- ordered Ba₀.₅Sr₀.₅HfO₃ (space group Fm3̄m, no. 225): MACE-MPA-0 (machine-learned potential) energy relative to the P4/mmm ordering with 33% unlike pairs 3.258 meV atom⁻¹